Within LDA, the Fe2 Ir3 Zn1(110) surface (P4/mmm, No. 123) (5.7 Å thin film) is found to have an E_vac − EF of 4.86 eV.